At the r2SCAN level, La₅Ag₄Al (space group P4/mmm, tetragonal) shows a bulk modulus K of 54 GPa.